Computed values

Q: What does r2SCAN meta-GGA give for a neutral Hf vacancy in HfZr3N2 (P-3m1) (36-atom cell)?
A: The density of states within about 0.4 eV of the Fermi level is 0.662 states/eV per atom.

Q: What does HSE06 hybrid DFT give for C on the B site (9-fold site) in ZrNbB2 (C2) (on 1 of 14 sublattice sites)?
A: The density of states within about 0.4 eV of the Fermi level is 0.252 states/eV per atom.

Q: What does r2SCAN meta-GGA give for vanadium on the Mo site in MAX-phase Mo2GaC (on 1 of 16 sublattice sites)?
A: The density of states within about 0.4 eV of the Fermi level is 0.562 states/eV per atom.

Task: estimate the DFT (PBEsol) result for GeCr2VSe6 (R3).
Answer: density of states within about 0.4 eV of the Fermi level 0.462 states/eV per atom, spin polarisation near the Fermi level 67.85 % and largest spin moment on one atom 2.685 μB

Q: What does r2SCAN meta-GGA give for a neutral Au-site vacancy in Zr2AuAl3 (R-3m) (48-atom simulation cell)?
A: The density of states within about 0.4 eV of the Fermi level is 0.724 states/eV per atom.

Task: estimate the r2SCAN meta-GGA result for Sc4Ru3Rh (Fmmm).
Answer: density of states within about 0.4 eV of the Fermi level 0.626 states/eV per atom

Q: What does r2SCAN meta-GGA give for Cd substituting for Pd in La2PdAgSb4 (P-4m2) (1 in 4)?
A: The density of states within about 0.4 eV of the Fermi level is 0.407 states/eV per atom.

Task: estimate the DFT (PBEsol) result for O on the N site (site 6 of 8) in HfZr2Ti5N8 (R3m) (x_O = 12.5%).
Answer: density of states within about 0.4 eV of the Fermi level 0.402 states/eV per atom

Q: What does HSE06 hybrid DFT give for Hf3Co4Ge2Si2 (Immm)?
A: The density of states within about 0.4 eV of the Fermi level is 0.356 states/eV per atom.

Task: estimate the DFT-LDA result for Hg on the Au site (next to 2 Au, 3 In and 4 Sb) in Au4In3Sb (Pmm2) (x_Hg = 25%).
Answer: density of states within about 0.4 eV of the Fermi level 0.382 states/eV per atom

Q: What does r2SCAN meta-GGA give for Cd on the In site in Cu3Au-type Ni3In (on 1 of 8 sublattice sites)?
A: The density of states within about 0.4 eV of the Fermi level is 0.784 states/eV per atom, the spin polarisation near the Fermi level is -51.84 %, the net spin moment of the cell is 7.502 μB and the largest spin moment on one atom is 0.370 μB.

Task: estimate the DFT-LDA result for HfV2SnS8 (Pm).
Answer: density of states within about 0.4 eV of the Fermi level 0.543 states/eV per atom, spin polarisation near the Fermi level 30.56 % and largest spin moment on one atom 0.778 μB

Q: What does r2SCAN-L give for Cd on the Ga site in WCr4Ga (F-43m) (on 1 of 4 sublattice sites)?
A: The density of states within about 0.4 eV of the Fermi level is 0.657 states/eV per atom.

Q: What does HSE06 hybrid DFT give for Y7TaIr6Au2 (I4mm) (small pair separation)?
A: The density of states within about 0.4 eV of the Fermi level is 0.451 states/eV per atom.

Task: estimate the r2SCAN meta-GGA result for PtAg5 (Pm).
Answer: density of states within about 0.4 eV of the Fermi level 0.291 states/eV per atom

Task: estimate the DFT-LDA result for TiTe3 (P21/m).
Answer: density of states within about 0.4 eV of the Fermi level 0.398 states/eV per atom

Q: What does PBEsol+D3(BJ)+SOC give for AuCu2 (P63/mmc)?
A: The density of states within about 0.4 eV of the Fermi level is 0.329 states/eV per atom.

Task: estimate the DFT (PBEsol) result for the neutral C interstitial in Ca2Ir3ZnGa4 (P-4m2) (30-atom simulation cell).
Answer: density of states within about 0.4 eV of the Fermi level 0.452 states/eV per atom

Q: What does GFN1-xTB (tight binding) give for SnGe14C (P3m1)?
A: The density of states within about 0.4 eV of the Fermi level is 0.138 states/eV per atom.

Q: What does HSE03 give for Ni3AgAl4 (Im-3m)?
A: The density of states within about 0.4 eV of the Fermi level is 0.304 states/eV per atom and the energy of mixing from NiAl and AgAl in the Pm-3m structure is 61.24 meV/atom.

Q: What does HSE06 hybrid DFT give for a neutral Si-site vacancy (8-fold site) in BaPd6Si4 (P-6m2) (33-atom simulation cell)?
A: The density of states within about 0.4 eV of the Fermi level is 0.308 states/eV per atom.

Q: What does r2SCAN meta-GGA give for Nb5Si3 (I4/mcm)?
A: The density of states within about 0.4 eV of the Fermi level is 0.394 states/eV per atom.

Task: estimate the optB88-vdW result for a neutral La vacancy (5-fold site) in La3Pt2 (R-3) (30-atom cell) (remark: doubtful: a label or description may not fit the structure that was computed).
Answer: density of states within about 0.4 eV of the Fermi level 0.878 states/eV per atom

Task: estimate the optB88-vdW result for a neutral Cu-site vacancy in MgCu2SnTe4 (P-42m) (32-atom simulation cell).
Answer: density of states within about 0.4 eV of the Fermi level 0.412 states/eV per atom

Task: estimate the WC result for Hf5C3Sn2 (P-1).
Answer: density of states within about 0.4 eV of the Fermi level 0.273 states/eV per atom

Task: estimate the HSE06 hybrid DFT result for Se on the Te site in La2PTe (R-3m) (on 1 of 7 sublattice sites).
Answer: density of states within about 0.4 eV of the Fermi level 0.341 states/eV per atom

Task: estimate the DFT (PBEsol) result for Ti5N (C2/c).
Answer: density of states within about 0.4 eV of the Fermi level 0.929 states/eV per atom and highest zone-centre vibration of the computed cell 615.0 cm⁻¹

Q: What does DFT-LDA give for Ag15In4Bi (P4/mmm) (remark: doubtful)?
A: The density of states within about 0.4 eV of the Fermi level is 0.318 states/eV per atom.

Task: estimate the r2SCAN meta-GGA result for a neutral Ti-site vacancy (next to 3 Ti, 12 Zn and 1 Zr) in ZrTi3Zn8 (P3m1) (36-atom simulation cell).
Answer: density of states within about 0.4 eV of the Fermi level 0.478 states/eV per atom, spin polarisation near the Fermi level -3.22 %, net spin moment of the cell 13.9 μB and largest spin moment on one atom 1.371 μB

Q: What does HISS give for a neutral Ge-on-Nb antisite in NbPtGe (P-6m2) (36-atom cell)?
A: The density of states within about 0.4 eV of the Fermi level is 0.434 states/eV per atom.

Q: What does DFT (PBEsol) give for the neutral H interstitial in Hf4SnGe (P4/mcc) (24-atom simulation cell)?
A: The density of states within about 0.4 eV of the Fermi level is 0.430 states/eV per atom.

Task: estimate the LDA (VWN) result for Pd on the Al site in β1-Cu3Al (on 1 of 8 sublattice sites).
Answer: density of states within about 0.4 eV of the Fermi level 0.272 states/eV per atom